First-principles data

Q: What does r2SCAN+rVV10 give for a Ge atom (bonded to 4 Mo of the surface) of reacted GeCl4 (split into Ge (on Mo) and 4 × Cl (on Mo)) on clean Mo(110) (at a coverage of 0.89/nm²) (remark: other products may be lower)?
A: The smallest r(Ge–Mo) to a substrate atom is 2.49 Å, the d_max(Ge–Mo_surf) is 2.84 Å and the Δz above the uppermost heavy atom of the adsorbate-free surface is 1.9 Å.